## BiCa2O6V [No. 36]
r2SCAN results
Ca RMS displacement per axis at 0 K: 0.050 Å
Bi RMS displacement per axis at 0 K: 0.031 Å
V RMS displacement per axis at 0 K: 0.040 Å
O RMS displacement per axis at 0 K: 0.062 Å